First-principles data

We ran DD-r2SCANH with spin-orbit coupling on TlPb2Cl4F3 in C2/m, #12 and found that its DD-r²SCANH Eg(min. direct) − Eg(fundamental) is 0.14 eV.
We ran DD-r2SCANH with spin-orbit coupling on RbY(SeO3)Cl2 in P-1, #2 and found that its DD-r²SCANH Eg(min. direct) − Eg(fundamental) is 0.11 eV.
We ran DD-r2SCANH with spin-orbit coupling on YHgP3O9 in P-6c2 and found that its DD-r²SCANH Eg(min. direct) − Eg(fundamental) is 0.11 eV.
When SnGeO3 in R-3 is calculated with DD-r2SCANH with spin-orbit coupling, the DD-r²SCANH Eg(min. direct) − Eg(fundamental) is 1.12 eV.
When geikielite (magnesium titanate) is calculated with DD-r2SCANH, the DD-r²SCANH Eg(min. direct) − Eg(fundamental) is 0.02 eV.
When the magnesium nickel fluoride MgNiF6 in R-3, #148 is calculated with DD-r2SCANH, the DD-r²SCANH Eg(min. direct) − Eg(fundamental) is 0.04 eV.
We ran DD-r2SCANH on CrVO4-type aluminum phosphate and found that its DD-r²SCANH Eg(min. direct) − Eg(fundamental) is 0.10 eV.
When the lithium barium strontium antimonide Li2BaSrSb2 in Pmn21, #31 is calculated with DD-r2SCANH with spin-orbit coupling, the DD-r²SCANH Eg(min. direct) − Eg(fundamental) is 0.00 eV.
We ran DD-r2SCANH with spin-orbit coupling on PbAs2O6 in P-31m, #162 and found that its DD-r²SCANH Eg(min. direct) − Eg(fundamental) is 0.37 eV.
We ran DD-r2SCANH with spin-orbit coupling on the thallium titanium fluoride Tl2TiF6 in P-3m1, #164 and found that its DD-r²SCANH Eg(min. direct) − Eg(fundamental) is 0.12 eV.
We ran DD-r2SCANH with spin-orbit coupling on rhombohedral yttrium oxychloride and found that its DD-r²SCANH Eg(min. direct) − Eg(fundamental) is 0.47 eV.
When double perovskite calcium magnesium tungstate is calculated with DD-r2SCANH with spin-orbit coupling, the DD-r²SCANH Eg(min. direct) − Eg(fundamental) is 0.04 eV.